First-principles data

## dimerized Si(100) (2×1) with a single Br chemisorbed on every dimer atom, one impact of a neutral 50 eV Ar atom, incident at 30° from the normal, on a line that passes 1.79 Å from Br 2.1 Å above the top and 1.40 Å from Si at the top, slab at 0 K, at the moment of the greatest force on the projectile
DFT (r2SCAN) results
remark: not checked against measurements; one trajectory, not a mean
potential energy referenced to the undisturbed surface and a distant projectile: 24.97 eV

## amorphous SiO₂ slab bearing 1.4 free OH groups per square nanometer, one impact of a neutral 50 eV Ar atom, incident at 55° from the normal, on a line that passes 1.36 Å from O 3.6 Å below the top and 1.60 Å from O 4.2 Å below the top, slab at 0 K, at the moment of the greatest force on the projectile
DFT (r2SCAN) results
remark: not checked against measurements; one trajectory, not a mean; a learned potential made the glass
potential energy referenced to the undisturbed surface and a distant projectile: 20.68 eV